Computed values

At the N12 level, intermetallic Ba2Ga3Sn (space group Pmm2) shows a formation enthalpy of -0.5 eV atom⁻¹.
At the PBEsol+D3(BJ) level, Al5PSb4 (space group Imm2) (remark: doubtful: it includes the strain energy of another functional's geometry) shows a formation enthalpy of -0.1 eV atom⁻¹.